We ran WC on Vac_V^{0} in Al8V4Sc [I4/mmm] (26-atom simulation cell) and found that its electronic density of states near the Fermi level (within about 0.4 eV) is 0.779 states/eV per atom.
We ran DFT (r2SCAN) on In_Sn in SnLa4Se3 [I4/mmm] (1 out of 4) and found that its substitution energy is 0.8 eV.
When the (100) AlAg2 surface [C2/c] (10.6 Å thick layer) is calculated with hybrid DFT (HSE06) (remark: doubtful: it includes the strain energy of another functional's geometry), the γ_surf is 1.0 J m⁻².
We ran WC on a (001)-oriented slab of SnTiZr (~8 Å thick, indexed on the ordered crystal's axes, outermost Sn replaced by Ga) and found that its net magnetization is 0.4 μB per atom.
When Lu substituting for Ba in Ba3NiO4 [R-3c] (1 in 12) is calculated with vdW-DF2, the total magnetic moment per cell is 7 Bohr magnetons and the maximum local spin moment is 1.250 Bohr magnetons.
When Ga_Sn in SnPbS2 [R-3m] (1 out of 8) is calculated with r2SCAN+rVV10+SOC (remark: doubtful: it includes the strain energy of another functional's geometry), the substitution energy is 0.5 eV.
We ran PET-MAD-S 1.6 (machine-learned potential) on ordered Cs0.5K0.5MgSb [P4mm] and found that its compression modulus is 19 GPa.
When a (110)-oriented slab of platinum silicide (PtSi) (about 8 Å thick, with germanium in place of the outermost silicon) is calculated with hybrid DFT (HSE06), the electronic density of states near the Fermi level (within about 0.2 eV) is 0.264 states/eV per atom.